{"compound": "K2B11C", "space_group": "I4mm", "method": "r²SCAN", "E_form [eV per atom]": -0.1}